Simulation summary

* hexagonal Nb3Se4 (space group P63/m), neutral niobium vacancy, Nb-rich growth conditions: r2SCAN ΔEf 1.91 eV
* PdCrO2 (space group R-3m), neutral Cr vacancy, Cr-rich: r2SCAN+U ΔEf 6.03 eV